{"formula": "monoclinic W2N3", "sg": "Cm", "case": "molybdenum incorporated on the tungsten sublattice (site 1 of 3), site fraction 1/12", "xc": "PBEsol+DMFT", "largest lasting magnetic moment of any d shell in the paramagnetic regime [μB]": 0.049, "maximum equal-time d-shell moment [μB]": 1.661}
{"formula": "Sr2MnPt7P3", "sg": "F222", "xc": "PBEsol+DMFT", "largest lasting magnetic moment of any d shell in the paramagnetic regime [μB]": 4.151, "maximum equal-time d-shell moment [μB]": 4.223}
{"formula": "GdRuO4", "sg": "P21/c", "case": "(001) surface, 10.8 Å film", "xc": "PBEsol+DMFT", "remark": "not the ground state", "largest lasting magnetic moment of any d shell in the paramagnetic regime [μB]": 1.044, "maximum equal-time d-shell moment [μB]": 1.949, "quasiparticle mass renormalization": 1.800}
{"formula": "hexagonal CuCNS", "sg": "P63mc", "case": "titanium incorporated on the copper sublattice, site fraction 1/8", "xc": "PBEsol+DMFT", "largest lasting magnetic moment of any d shell in the paramagnetic regime [μB]": 2.384, "maximum equal-time d-shell moment [μB]": 2.578}
{"formula": "Ti4SnTe8", "sg": "R-3m", "case": "neutral N interstitial, 26-atom cell", "xc": "PBEsol+DMFT", "largest lasting magnetic moment of any d shell in the paramagnetic regime [μB]": 0.404, "maximum equal-time d-shell moment [μB]": 1.617}
{"formula": "tetragonal Sc3Rh2Al", "sg": "P4/mmm", "case": "neutral rhodium-on-scandium antisite defect (next to 4 Al, 4 Rh and 6 Sc), simulation box of 24 atoms", "xc": "PBEsol+DMFT", "largest lasting magnetic moment of any d shell in the paramagnetic regime [μB]": 0.073, "maximum equal-time d-shell moment [μB]": 1.191}
{"formula": "(110) tetragonal Fe5Si surface", "sg": "P4/mmm", "case": "slab thickness = 7.9 Å", "xc": "PBEsol+DMFT", "largest lasting magnetic moment of any d shell in the paramagnetic regime [μB]": 2.373, "maximum equal-time d-shell moment [μB]": 2.681}
{"formula": "Ti2W2C3", "sg": "R3m", "xc": "PBEsol+DMFT", "largest lasting magnetic moment of any d shell in the paramagnetic regime [μB]": 0.078, "maximum equal-time d-shell moment [μB]": 1.537}
{"formula": "CrZn4", "case": "(110)-oriented film, parent-cubic {210} orientation, thickness of about 13 Å, with replacement of the outermost zinc by cadmium", "xc": "PBEsol+DMFT", "largest lasting magnetic moment of any d shell in the paramagnetic regime [μB]": 3.556, "maximum equal-time d-shell moment [μB]": 3.738}
{"formula": "Sc2MnAgC", "sg": "P4/mmm", "xc": "PBEsol+DMFT", "remark": "not the ground state", "largest lasting magnetic moment of any d shell in the paramagnetic regime [μB]": 2.668, "maximum equal-time d-shell moment [μB]": 3.052}
{"formula": "Ti4Cu2O", "sg": "Fd-3m", "case": "Zr substituting for Ti (6-fold site), 1 in 16", "xc": "PBEsol+DMFT", "largest lasting magnetic moment of any d shell in the paramagnetic regime [μB]": 0.437, "maximum equal-time d-shell moment [μB]": 1.686}
{"formula": "Ca3FeN3", "sg": "Cmcm", "case": "(001) surface, 7.4 Å film", "xc": "PBEsol+DMFT", "largest lasting magnetic moment of any d shell in the paramagnetic regime [μB]": 2.828, "maximum equal-time d-shell moment [μB]": 3.085}
{"formula": "FeGe2", "sg": "I4/mcm", "case": "Ru substituting for Fe, 1 in 8", "xc": "PBEsol+DMFT", "largest lasting magnetic moment of any d shell in the paramagnetic regime [μB]": 1.177, "maximum equal-time d-shell moment [μB]": 1.994}
{"formula": "MnFe2Si", "sg": "Fm-3m", "case": "In substituting for Fe, 6.25% In", "xc": "PBEsol+DMFT", "largest lasting magnetic moment of any d shell in the paramagnetic regime [μB]": 2.785, "maximum equal-time d-shell moment [μB]": 3.099}
{"formula": "Zr2Ni2Sb", "case": "(100) film, about 10 Å thick (on the ordered crystal's own axes), with Au for the outermost Ni", "xc": "PBEsol+DMFT", "largest lasting magnetic moment of any d shell in the paramagnetic regime [μB]": 0.038, "maximum equal-time d-shell moment [μB]": 1.027, "quasiparticle mass renormalization": 1.044}
{"formula": "TiRh2Al3", "case": "(110)-oriented film, ~8 Å thick, indexed on the ordered crystal's axes, outermost Al replaced by Ru", "xc": "PBEsol+DMFT", "largest lasting magnetic moment of any d shell in the paramagnetic regime [μB]": 0.864, "maximum equal-time d-shell moment [μB]": 1.820, "quasiparticle mass renormalization": 1.419}